[DFT-PBE] YSbGa4Al2N8 in I-4m2: density = 5.178 g/cm³, mean distance to the nearest neighbour = 1.991 Å, lattice constant a = 6.706 Å, lattice constant c = 9.350 Å, mean distance from the Sb site to its 4 nearest neighbours = 2.231 Å
[PET-OMat-S+D3(BJ) (machine-learned potential)] In2BPAs2 in I-4m2: energy of formation = 0.12 eV per atom
[DFT-PBEsol] titanium(IV) carbide (TiC) in P6_3/mmc: lattice constant a = 3.583 Å, lattice constant c = 4.249 Å, density = 4.210 g/cm³, mean distance to the nearest neighbour = 2.068 Å [expt.: a = 3.06 Å (hexagonal martensite, deformation-induced martensite); TiC (face centered cubic, Fm-3m): density 4.92 g/cm³]
[DFT-PBEsol] IrNiGeSi in Pm: density of states within about 0.2 eV of the Fermi level = 0.267 states/eV per atom
[DFT (LDA)] CuPt-ordered In2PAs: volume = 26.4 Å³ per atom
[SCAN] Zr3C2 in R3m (remark: doubtful): density of states within about 0.2 eV of the Fermi level = 0.421 states/eV per atom
[DFT-PBEsol] Sc2GaN3 in I4/mmm: lattice constant a = 3.127 Å, lattice constant c = 13.15 Å, density = 5.210 g/cm³, mean distance to the nearest neighbour = 2.152 Å
[DFT-PBEsol] SnSi3O8 in C2, +3% uniaxial strain along [010], other dimensions held: mean distance to the nearest neighbour = 1.651 Å, shortest distance from O to its first shell of neighbours = 1.617 Å, longest distance from O to its first shell of neighbours = 1.635 Å
[HSE06@PBE] α-sodium azide, at 1.5 GPa: calculated band gap = 5.38 eV
[DFT-PBEsol] Ca2AuAs in Fm-3m, +3% biaxial strain in the (110) plane: lowest optical phonon at the zone centre (negative if imaginary) = 42.42 cm⁻¹
[MACE-MPA-0 (machine-learned potential)] HfTiN2 in P3m1 (remark: without LO-TO splitting): top optical phonon = 534 cm⁻¹
[SevenNet-0 (machine-learned potential)] Nb2CN in Imm2, +1% biaxial strain in the (001) plane: volume = 11.7 Å³ per atom